DFT results

We ran r²SCAN on C trapped at a vacancy of Hf in HfB2 in P6/mmm (C next to 3 B, host B displaced off the lattice sites) (remark: not checked against measurements) and found that its binding energy Eb between the vacancy and the C interstitial (zero-point vibrations omitted, positive if binding is favourable) is 1.14 eV and its interstitial C–vacancy binding energy including zero-point energy (positive = attractive) is 1.19 eV.

When carbon trapped by the tungsten vacancy in WN in Pm-3m, no. 221 (C coordinated by 5 W) is calculated with PBEsol on rescaled r2SCAN geometries (remark: not checked against measurements), the binding energy Eb between the vacancy and the C interstitial (zero-point vibrations omitted, positive if binding is favourable) is 0.99 eV and the C–vacancy binding energy (relative to interstitial C, positive for attraction, with r2SCAN ZPE correction) is 0.99 eV.

When carbon trapped by the nitrogen vacancy in MoN in Pnma, no. 62 (C coordinated by 6 Mo) is calculated with RPBE on rescaled r2SCAN geometries (remark: not checked against measurements), the binding energy Eb between the vacancy and the C interstitial (zero-point vibrations omitted, positive if binding is favourable) is 4.05 eV and the C–vacancy binding energy (relative to interstitial C, positive for attraction, with r2SCAN ZPE correction) is 4.05 eV.

When carbon trapped by the nitrogen vacancy in TiAlN2 in I4_1/amd, no. 141 (C adjacent to 3 Al and 3 Ti) is calculated with r²SCAN (remark: not checked against measurements), the binding energy Eb between the vacancy and the C interstitial (zero-point vibrations omitted, positive if binding is favourable) is 6.76 eV and the interstitial C–vacancy binding energy including zero-point energy (positive = attractive) is 6.79 eV.